Formula & Space group & Case & Functional & Remark & Result \\
\hline
MnFeZnAl & Pmmm & - & PBEsol & - & density of states within about 0.4 eV of the Fermi level 0.642 states/eV per atom; spin polarisation near the Fermi level -38.69 %; shear modulus (Hill average) 63.11 GPa; Young's modulus (Hill average) 165.7 GPa; largest spin moment on one atom 2.576 μB; energy of mixing from Fe2ZnAl and Mn2ZnAl in the P4/mmm structure -11.15 meV/atom \\
TaTi$_2$Mo$_5$ & P4$_2$/mmc & - & MACE-MPA-0 (machine-learned potential) & - & shear modulus (Hill average) 60.49 GPa; Young's modulus (Hill average) 165.8 GPa; elastic constant C11 367.8 GPa; elastic constant C12 137.8 GPa; elastic constant C13 136.9 GPa; elastic constant C33 359.9 GPa \\
Mg$_2$Cd$_2$S$_3$Se & Cm & neutral native Mg interstitial ($\mathrm{Mg_{i}}$), 32-site supercell & MGGAC & - & calculated widest gap near the Fermi level 1.351 eV; calculated gap between filled and empty levels 1.193 eV \\
ZrTiZnGa & I$\bar{4}$m2 & (100) slab, 4.1 Å thick & vdW-DF2 & - & density of states within about 0.2 eV of the Fermi level 1.913 states/eV per atom \\
Ta$_9$MoNb$_2$C$_6$ & P3m1 & far configuration & HISS & doubtful: it includes the strain energy of another functional's geometry & interaction energy of the pair (negative for attraction) 0.032 eV \\
W$_2$AgCuAl$_8$ & P312 & Zr incorporated on the W sublattice ($\mathrm{Zr_{W}}$) (next to 9 Al and 3 Cu), 1 out of 6 & r²SCAN & - & lattice constant a 4.956 Å; lattice constant c 8.712 Å; mean distance from the doped site to its 12 nearest neighbours 2.870 Å; change in volume per atom 1.788 % \\
Zr$_4$C$_3$O & Cmmm & - & BEEF-vdW & - & bulk modulus 215 GPa \\
Cu3AsSe4 & I-42m & P substituting for Cu (site 2 of 2), 1 in 12 & r²SCAN & - & substitution energy 1.95 eV \\
Cu2SiSeTe2 & Cmc21 & (010) surface, 10.5 Å film & WC & doubtful: the gap is so narrow that the bands may be crossed or inverted & calculated smallest direct gap 0.143 eV \\
Ag2SiTe3 & Cc & - & PBEsol & - & volume 29.3 Å³ per atom \\
CsHSe & P2$_1$/m & - & N12-SX & - & calculated smallest direct gap 3.639 eV; hole mass (harmonic mean over directions) 1.052 m_e \\
Na2TcI6 & R-3 & Se substituting for I, 1 in 24 & rVV10 & - & substitution energy 0.65 eV \\
CoPt$_2$Ni$_4$ & - & (100) slab, thickness ≈ 8 Å, indices referred to the ordered cell, Pd substituted for the outermost Pt & PBEsol & - & work function 4.85 eV \\
hafnium trisulphide & P2$_1$/m & Bi incorporated on the S sublattice ($\mathrm{Bi_{S}}$) (site 3 of 3), 1 out of 24 & r²SCAN+D3(BJ) & - & lattice constant a 5.200 Å; lattice constant b 3.592 Å; lattice constant c 9.045 Å; mean distance from the doped site to its 4 nearest neighbours 2.925 Å; change in volume per atom 2.780 % \\
Ge$_3$Te$_4$ & C2/m & (001) slab, 12.4 Å thick & r²SCAN & - & mean distance to the nearest neighbour 2.797 Å; distance between the film's outermost nuclei 10.14 Å; shortest distance between two atoms 2.688 Å \\
YTl$_2$InBr$_6$ & R3 & Cd incorporated on the In sublattice ($\mathrm{Cd_{In}}$), 1 out of 4 & r²SCAN & - & lattice constant a 8.130 Å; lattice constant c 19.84 Å; mean distance from the doped site to its 6 nearest neighbours 3.140 Å; change in volume per atom -1.840 % \\
La3CrAlS7 & P63 & neutral La interstitial, 24-atom cell, from the pure elements & PET-OMat-S+D3(BJ) (machine-learned potential) & doubtful: the cells may differ in a second way, such as a distortion that only some of them made, so their differences needn't come from the stated change & formation energy 1.61 eV \\
YZr$_2$Co$_9$ & R3m & neutral Y-on-Co antisite ($\mathrm{Y_{Co}}$) (site 5 of 5), 36-site supercell & PBEsol & - & density of states within about 0.4 eV of the Fermi level 1.393 states/eV per atom; spin polarisation near the Fermi level -18.85 %; net spin moment of the cell 9.982 μB; largest spin moment on one atom 0.861 μB \\
β-FeB$_4$O$_7$ & - & - & r²SCANh & - & calculated gap between filled and empty levels 2.626 eV; largest spin moment on one atom 3.547 μB \\
Y$_3$Al$_5$O$_{12}$ garnet & - & Hf incorporated on the Y sublattice ($\mathrm{Hf_{Y}}$), 1 out of 12 & r²SCAN & - & net spin moment of the cell 1 μB; largest spin moment on one atom 0.349 μB \\
TiWMoAl9 & Fmm2 & Zn substituting for Al (next to 8 Al, 1 Mo, 1 Ti and 2 W), 1 in 27 & r²SCAN+SOC & - & density of states within about 0.4 eV of the Fermi level 0.287 states/eV per atom \\
Pb3Cd3S5Se & P1 & neutral Se interstitial, 24-atom cell, from the pure elements & LDA & doubtful: it includes the strain energy of another functional's geometry & formation energy 0.76 eV \\
W$_2$Re$_3$S$_6$Se$_4$ & Cm & - & vdW-DF3-opt1 & - & density of states within about 0.4 eV of the Fermi level 0.356 states/eV per atom \\
RbLiSe & P4/nmm & neutral H interstitial defect ($\mathrm{H_{i}}$), 24-atom cell, chemical potentials of the pure elements & PBEsol & - & formation energy 2.01 eV \\